Calculated properties

We ran r²SCAN+D3(BJ) on a sheet of 2H-WSSe [P63mc] (4 layers) (remark: doubtful) and found that its ionization energy is 5.8 eV.
We ran r²SCAN+D4 on the (0001) facet of rh-diindium trioxide (9.7 Å film) and found that its ionization energy is 6.8 eV. In the lab, In2O3 (Ia-3) shows an ionisation energy of 8.15 eV.
When a 2D slab of Bi2Sb2Te5Se is calculated with PBE+D3(BJ) (remark: doubtful), the ionization energy is 5.0 eV.
When the (010) facet of ordered Sn0.5Ge0.5N [Ima2] (3.9 Å film) is calculated with PBEsol, the ionization energy is 5.0 eV.